DFT results

tetragonal AgGaTe2 (100) (space group P-4m2, no. 115), AgTe-terminated, with GaTe beneath by r2SCAN+rVV10 => work function 5.24 eV
4H-SiC (space group P63mc, no. 186), Pb replacing C, Wyckoff site 2b, x = 1/3, y = 2/3, z = 0.44 by DD-RSH-CAM => emission width at 300 K (electron capture at charge +1) 0.43 eV
triclinic Cu2WO4 (space group P-1, no. 2), Mg replacing Cu, Wyckoff position 2i (0.22, 0.7, 0.4), at the chemical potential limit that most favours the defect by r2SCAN with HSE06 band edges (remark: further charges may be stable) => formation energy with Fermi level in mid gap 1.45 eV
rhombohedral Ba7Nb(BO3)6 (3-2-12) (space group R-3, no. 148), O-terminated, with 2 O beneath, from the bulk band edges by HSE => electron affinity 1.40 eV